| compound | symmetry | case | method | remark | cell spin magnetic moment [μB] | maximum local spin moment [μB] |
|---|---|---|---|---|---|---|
| MgHgZn2S4 | R3m | I substituting for S (next to 1 Hg and 3 Mg), 1 in 16 | BEEF-vdW | doubtful | 0.309 | 0.026 |
| zircon lutetium orthovanadate | - | phosphorus on the oxygen site, 1 out of 24 | PBEsol | - | 1 | 0.323 |
| MgV2O6 (magnesium metavanadate) | C2/m, monoclinic | arsenic on the oxygen site (2-fold site), 1 out of 36 | HSE06 | - | 1 | 0.248 |
| α-Ga4GeO8 | C2/m, monoclinic | cadmium on the gallium site (6-fold site), 1 out of 8 | r²SCAN | - | 1 | 0.234 |